CuPd(110) on LiYF$_{4}$(112) by r2SCAN+rVV10 => spacing 2.12 Å